Calculated properties

crystal; method; density of states N(E) averaged over approximately EF ± 0.4 eV [states/eV per atom]
bcc niobium; DFT-PBEsol; 1.334